[hybrid DFT (HSE06)] orthorhombic ordered Hg0.75Zn0.25S0.5Se0.5 (Pmm2, no. 25), neutral V_Se center, simulation box of 32 atoms: computed largest spacing between adjacent energy levels near the Fermi level = 1.401 eV, computed HOMO-LUMO energy gap ΔE_HL = 1.401 eV